Computed values

With HSE06, we obtain for indium-doped wurtzite Zn$_{0.67}$Mg$_{0.33}$O (4.17% of the cation sites) with 2.08% compensating cation vacancies (stress-free, one quasi-random Zn29Mg16In2O48 cell) (remark: the same calculation in r2SCAN+rVV10 missed its lab check) a basal-plane high-frequency permittivity ε$_∞$,11, 3 ∥ c of 3.34 and a high-frequency relative permittivity ε$_∞$ along c of 3.39.

Calculations on $\mathrm{N_{Ge}}$-$\mathrm{In_{Ge}}$ in diamond-cubic germanium (Fd-3m, #227) (at the measured lattice, charge -1, spin 1/2, about C3v symmetry, nucleus: Ge with 1 N at 2.06 Å and 3 Ge at 2.49 to 2.51 Å, with the most spin, mean of 3 alike) with HSE06 (remark: the cell is far too small for this state; sensitive to the k-mesh; the isotropic part lacks core polarization) yield a ⁷³Ge principal hyperfine coupling constant of smallest magnitude of -66.2 MHz, a ⁷³Ge principal hyperfine coupling constant of intermediate magnitude of -66.3 MHz and a germanium-73 hyperfine interaction along the principal axis of strongest coupling of -73.3 MHz.

Calculations on an H atom (neighbours Zn at 1.73 Å (which has 3 O), Zn at 1.74 Å (3 O), Zn at 1.95 Å (3 O); nearest O at 2.74 and 2.81 Å) at an O vacancy holding two H (charge 0; as two H on metals; the missing O was bonded to 4 Zn; nearest metals Zn at 1.9 Å, Zn at 1.9 Å, Zn at 1.9 Å, Zn at 2.2 Å and Ga at 3.5 Å) in In-Ga-Zn oxide (amorphous, 5:1:6 metal atomic ratio) with LAK on r2SCAN geometries (remark: such values missed their lab check, which had only other elements; a learned potential made the glass) yield a ²H quadrupole coupling constant C_Q of -0.043 MHz and a η$_Q$ of 0.65.

Calculations on a free-standing (001) slab, 1.78 nm thick, of titanium disilicide (Cmcm, #63) (10 atomic layers, 300 K, current along [100]) with r²SCAN (remark: not checked against measurements) yield a ballistic conductance normalised to width of 6.62 G₀/nm, a ballistic Landauer conductance per cross-sectional area G/A of 0.288 ×10¹⁵ S/m², a ballistic G/A as a fraction of the bulk value of 0.794 and a conductivity normalised by its bulk value at the same constant τ of 0.723.